First-principles data

Compound, Symmetry, Case, Theory, Result
zinc-blende aluminum nitride, -, "(110) facet, 13.9 Å thick film", r²SCAN, surface formation energy 2.52 J m-2
HfWO4, Pc, "chlorine dopant on an oxygen site (site 4 of 4), 1 out of 16", PBE, N(E) within ~0.4 eV of EF 0.351 states/eV per atom
Ta5Nb, P2/m, "(100) surface, 5.7 Å film", PBEsol, surface formation energy 2.93 J m-2
TaWMo2, Fm-3m, -, PBEsol, volume 15.9 Å3/atom